Simulation summary

We ran r2SCAN+rVV10 on the short-circuited Ag/PbZr<sub>0.5</sub>Ti<sub>0.5</sub>O<sub>3</sub>/Ag heterostructure (tetragonal P4mm film, all layers (001)-oriented) (16 cation planes thick, ending in (Zr,Ti)O2 below and PbO above, ordered alloy, fcc Ag strained to fit the film, single domain, polarized away from the top interface, planes counted from the interface that the polarization points away from) (remark: not checked against measurements; an interface reacted) and found that its mean cation Bader charge q<sub>Bader</sub> in cation plane 13 is 1.40 e, its mean cation Bader charge q<sub>Bader</sub> in cation plane 14 is 2.46 e, its mean cation Bader charge q<sub>Bader</sub> in cation plane 15 is 1.40 e and its mean cation Bader charge q<sub>Bader</sub> in cation plane 16 is 2.28 e.